| formula | space group | system | functional | remark | result |
|---|---|---|---|---|---|
| C10H24BrN2NaO5 | C2 | - | r²SCAN | signs depend on the cell's orientation | second-harmonic coefficient (d16) -0.37 pm/V; second-harmonic coefficient (d23) 0.25 pm/V; second-harmonic coefficient (d22) 0.10 pm/V; second-harmonic coefficient (d14) -0.05 pm/V |
| tetragonal LaRhIn5 | P4/mmm | - | r²SCAN | - | resistivity at 300 K (a) 12 μΩ cm; resistivity at 300 K (c) 19 μΩ cm |
| orthorhombic CsIn7S9 | Pmmn | - | r²SCAN+rVV10 | - | rms displacement along one axis at 0 K (Cs) 0.055 Å; rms displacement along one axis at 0 K (In) 0.043 Å; rms displacement along one axis at 0 K (S) 0.055 Å |
| 27H-SiC | P3m1 | - | r²SCAN | - | largest Pockels coefficient 0.31 pm/V; largest n3r 5.32 pm/V; largest n3r over the permittivity along the field 0.54 pm/V |
| monoclinic Mg4Mo2O9 | C2/c | - | r²SCAN+U and HSE06 | - | static dielectric constant 14.3 |
| Sr6ZrO8 | Fm-3m | - | r²SCAN | - | electronic permittivity 3.39; ionic permittivity 10.3; refractive index 1.84; birefringence 0.000; reflectance below the gap 0.088; electronic polarisability 27.6 Å³ per formula unit |
| hexagonal ZrO | P-62m | holes | r²SCAN + spin-orbit coupling | The undoped crystal's own electrons and holes change the coefficient by 10 μV/K or more up to 10²⁰ per cm³ at 300 K, up to 10²¹ at 600 K and up to 10²¹ at 900 K, and the second set's often at heavier doping and lower temperature too. Those values hang on the overlap, and on giving electrons and holes the same relaxation time. r2SCAN can close a real gap. HSE06 gives these bands no gap | Seebeck coefficient at 600 K (doping 1e+18 per cm³) 7 μV/K; Seebeck coefficient at 600 K (doping 1e+19 per cm³) 9 μV/K; Seebeck coefficient at 600 K (doping 1e+20 per cm³) 27 μV/K; Seebeck coefficient at 600 K (doping 1e+21 per cm³) 48 μV/K |
| rhombohedral FeSO3 | R-3 | - | r²SCAN+U | - | nearest neighbours (S–O) 1.53 Å; nearest neighbours (Fe–O) 2.09 Å |